{"formula": "Hf2SnSiO8", "sg": "I-4m2", "xc": "DFT-PBEsol", "VRH shear modulus G [GPa]": 68.59, "Hill Young's modulus EH [GPa]": 185.8, "highest zone-center phonon frequency of the computed cell [cm-1]": 943.0, "Voigt-Reuss-Hill Poisson ratio ν_VRH": 0.354, "speed of sound (longitudinal, polycrystalline) [km/s]": 6.411, "shear sound speed (polycrystalline) [km/s]": 3.047}
{"formula": "NbNiSi2", "sg": "P4/nmm", "xc": "PET-OMat-S (machine-learned potential)", "VRH shear modulus G [GPa]": 93.73, "Hill Young's modulus EH [GPa]": 237.1, "elastic constant C11 [GPa]": 264.5, "elastic constant C12 [GPa]": 143.3, "elastic constant C13 [GPa]": 116.0, "elastic constant C33 [GPa]": 240.2}